{"formula": "Ba2V2Se2OF2", "sg": "#139", "xc": "r²SCAN", "remark": "not the ground state", "volume [Å³/atom]": 19.4}
{"formula": "Pd3Pt5B4", "sg": "Cm", "xc": "MACE-MPA-0 (machine-learned potential)", "remark": "doubtful: it relaxed to a cell whose proportions differ from the given one's by over 8%", "volume [Å³/atom]": 13.3}
{"formula": "RaCaSe2", "sg": "#166", "xc": "PET-MAD-S 1.6 (machine-learned potential)", "volume [Å³/atom]": 32.8}
{"formula": "Pb3SnO6", "sg": "#148", "xc": "DFT-LDA", "volume [Å³/atom]": 13.9}